Calculated properties

trigonal RbLiPdF₆ (P312), (112̄0) slab, film thickness 10.5 Å by PET-MAD-S 1.6 (machine-learned potential) -> surface energy γ 0.9 J m⁻²